DFT results

Nb2Ge (Pnma) / DFT-r2SCAN / product of λ and the phonons' mean square energy in r2SCAN: 132 meV² / logarithmic mean energy of the phonons that couple in r2SCAN: 19.5 meV